DFT results

formula & symmetry & method & V/N [Å³ per atom] \\
\hline
tetragonal AgCuSc$_{2}$S$_{4}$ & I-4 & MACE-MPA-0 (machine-learned potential) & 23.0 \\